Simulation summary

formula & symmetry & case & method & near-Fermi-level density of states (DOS, window half-width ≈ 0.2 eV) [states/eV per atom] \\
\hline
Ga2NbV2 & P4/mbm, No. 127 & uniaxial strain ∥ [110]: -2.4% & v2-sregTM & 0.497 \\